First-principles data

Formula	Space group	Case	Method	Remark	Result
monoclinic Sr$_2$ScSbO$_6$	P2$_1$/c, No. 14	Sc-site vacancy	r²SCAN with HSE06 band edges	-	trap level E$_t$ − E$_v$ (2+/3+) 0.78 eV; trap depth E$_c$ − E$_t$ (2+/3+) 4.93 eV; trap level E$_t$ − E$_v$ (+/2+) 0.86 eV; trap depth E$_c$ − E$_t$ (+/2+) 4.85 eV; trap level E$_t$ − E$_v$ (0/+) 1.18 eV; trap depth E$_c$ − E$_t$ (0/+) 4.53 eV
α-cristobalite-structured SiO$_2$(111) with a Pt(111) overlayer	-	-	r²SCAN+rVV10	this method failed a lab check: a work of adhesion's change between two substrates	ideal work of separation 0.31 J/m2; min(W$_{sep}$, 2γ_metal) 0.31 J/m2
triclinic Ag$_2$PbPuCl$_8$	P-1, No. 2	-	r²SCAN+rVV10 shifted to the HSE06 gap	-	coefficient of direct absorption for 589 nm light 20 per μm
Cu2SiSeS2	Imm2	N on S's site	DFT-HSE06	-	trap level E$_t$ − E$_v$ (−/0) 0.29 eV; trap depth E$_c$ − E$_t$ (−/0) 0.97 eV
Sc3IrC4	C2/m	-	DFT-r2SCAN	-	electric field gradient V$_{zz}$ at Ir 17.2 ×10²¹ V/m²; EFG asymmetry (Ir) 0.31; magnitude of C$_Q$(Ir) 340 MHz; highest-frequency Ir NQR line 173 MHz
orthorhombic In$_5$Sb	Cmmm, No. 65	-	DFT-r2SCAN	-	formation energy relative to the convex hull 100 meV/atom
orthorhombic Ta$_2$Ru$_3$Sn	Pmmm, No. 47	-	DFT-r2SCAN	-	calculated electronic band gap E$_g$ with SOC included 0.00 eV
monoclinic CaAlSiO$_4$F	C2/c, No. 15	O-on-F antisite defect	r²SCAN with HSE06 band edges	-	zero-phonon line (ZPL) for electron capture at q = 0 5.37 eV
SrYCuTe2S	#63	-	GW (G₀W₀@r²SCAN)	-	calculated lowest direct bandgap 2.10 eV; calculated electronic band gap E$_g$ with SOC included 1.50 eV; calculated minimum direct band gap with spin-orbit coupling 1.98 eV
Sr5NbN4F2	Amm2	-	r²SCAN shifted to the HSE06 gap	-	long-wavelength limit of the optical refractive index n$_∞$ 2.40; electronic part of the relative permittivity (ε$_{el}$) 5.78; refractive index at a wavelength of 589 nm 1.96; birefringence Δn at long wavelengths 0.172; birefringence at 589 nm 0.659; lowest photon energy with direct absorption coefficient α$_{dir}$ ≥ 1 μm⁻¹ 1.35 eV
B8 BaO	-	interstitial H atom, optimal growth conditions for forming the defect	r²SCAN with HSE06 band edges	further charges may be stable	defect formation energy with E$_F$ halfway between the VBM and CBM 0.61 eV
Cu2AuGaSe4	I-42m	197Au Mössbauer spectrum	DFT-r2SCAN	-	quadrupole splitting ΔE$_Q$ of Au 0.43 mm/s; electric field gradient V$_{zz}$ at Au 4.07 ×10²¹ V/m²; EFG asymmetry (Au) 0.00
Ag$_5$SbS$_4$(110) on top of GeSb$_2$Te$_4$(0001)	-	-	r²SCAN+rVV10 with HSE06 band edges	this method missed its lab check	band offset CBM(Ag$_5$SbS$_4$) − CBM(GeSb$_2$Te$_4$) -0.02 eV
PdTeI2	P-1	holes	HSE06 + spin-orbit coupling	-	(S²σ/τ)_max at room temperature subject to abs(S) ≥ 100 μV/K 8.3 ×10¹⁰ W/(m K² s)
Co$_{0.61}$Ga$_{0.2}$Zr$_{0.19}$ amorphous alloy	-	-	DFT-r2SCAN	a learned potential made the glass; the density missed its lab check	mean coordination by solid-angle shells 12.100; mean bond length by solid-angle shells 2.67 Å
Co2FeO4	P4122	-	r²SCAN+U	-	magnetic moment at the Fe site 3.98 Bohr magnetons
monoclinic Ni$_2$IrTe$_6$	C2/m, No. 12	Mössbauer signal from 193Ir nuclei	r²SCAN+rVV10	-	quadrupole splitting ΔE$_Q$ of Ir 1.66 mm/s; electric field gradient V$_{zz}$ at Ir 10.6 ×10²¹ V/m²; EFG asymmetry (Ir) 0.36
tetragonal TiWCr	I4mm, No. 107	-	r²SCAN + spin-orbit coupling	-	MCA constant 0.37 MJ/m³; E$_{MAE}$ 0.10 meV per magnetic atom
monoclinic Na$_2$RuOsO$_6$	P2$_1$/c, No. 14	-	DFT-r2SCAN	-	electric field gradient V$_{zz}$ at Os 3.51 ×10²¹ V/m²; EFG asymmetry (Os) 0.55; magnitude of C$_Q$(Os) 72.9 MHz; highest-frequency Os NQR line 38.2 MHz
KZn2(BO3)Cl2	#155	S substituting for Cl	r²SCAN with HSE06 band edges	-	trap level E$_t$ − E$_v$ (+/2+) 0.47 eV; trap depth E$_c$ − E$_t$ (+/2+) 5.12 eV; trap level E$_t$ − E$_v$ (0/+) 1.38 eV; trap depth E$_c$ − E$_t$ (0/+) 4.21 eV
monoclinic PtCu$_2$Au$_6$	C2/m, No. 12	-	DFT-r2SCAN	-	electric field gradient V$_{zz}$ at Pt 1.26 ×10²¹ V/m²; EFG asymmetry (Pt) 0.99
Mn3SiS2F6	C2	-	r²SCAN+U	-	CBM effective mass 0.62 m_0
orthorhombic V$_6$Cr$_5$Ru	Immm, No. 71	-	r²SCAN + spin-orbit coupling	-	Ru orbital moment for magnetization along the b axis 0.019 Bohr magnetons; m$_{orb}$(Ru) for M ∥ c 0.019 Bohr magnetons
tetragonal La$_4$Ni$_3$O$_{10}$	I4/mmm, No. 139	-	DFT-r2SCAN	-	Curie–Weiss temperature 315 K
rhombohedral CaLaNi$_{17}$	R3m, No. 160	-	r²SCAN + spin-orbit coupling	-	MCA constant 0.71 MJ/m³; E$_{MAE}$ 0.062 meV per magnetic atom; magnetocrystalline anisotropy field μ₀H_A 3.8 T; dimensionless magnetic hardness (κ) 2.00; theoretical (BH)_max 44 kJ/m³
monoclinic CaV$_2$O$_6$	C2/m, No. 12	at the r2SCAN geometry	G₀W₀@r²SCAN	-	calculated energy gap 4.9 eV
high-BaSi$_2$O$_5$	-	300 K	DFT-r2SCAN	-	frequency at which the normalised accumulated lattice thermal conductivity for 100 nm crystallites reaches 50% 159 1/cm
PbZrO$_3$(001) on top of AgLaOS(001)	-	-	r²SCAN+rVV10 with HSE06 band edges	this method missed its lab check	band offset CBM(PbZrO$_3$) − CBM(AgLaOS) 0.59 eV
cubic CuMnFe$_4$O$_8$	F-43m, No. 216	-	r²SCAN+U	-	electric field gradient V$_{zz}$ at Cu 22.9 ×10²¹ V/m²; EFG asymmetry (Cu) 0.00; magnitude of C$_Q$(Cu) 122 MHz; highest-frequency Cu NQR line 60.9 MHz; electric field gradient V$_{zz}$ at Mn 0.20 ×10²¹ V/m²; EFG asymmetry (Mn) 0.00
orthorhombic Ca$_2$CuAu$_2$	Immm, No. 71	Mössbauer signal from 197Au nuclei	DFT-r2SCAN	-	quadrupole splitting ΔE$_Q$ of Au 3.19 mm/s; electric field gradient V$_{zz}$ at Au 29.9 ×10²¹ V/m²; EFG asymmetry (Au) 0.20
rhombohedral YMg$_2$Au$_2$Ga$_2$	R-3m, No. 166	Mössbauer signal from 197Au nuclei	DFT-r2SCAN	-	quadrupole splitting ΔE$_Q$ of Au 1.23 mm/s; electric field gradient V$_{zz}$ at Au 11.6 ×10²¹ V/m²; EFG asymmetry (Au) 0.00
InAlN (In fraction 0.3125)–AlGaN (Al fraction 0.9375) heterointerface on GaN(0001)	-	-	HSE06 + spin-orbit coupling	this method failed a lab check: barrier for holes	band offset VBM(In$_{0.3125}$Al$_{0.6875}$N) − VBM(Al$_{0.9375}$Ga$_{0.0625}$N) 0.242 eV